First-principles data

Within PBE, Ca2InGe [Fmmm] (on the lattice of Ca2CdGe) is found to have an average nearest-neighbour interatomic distance of 3.127 angstrom and an average distance from the In site to its 10 nearest neighbors of 3.214 angstrom.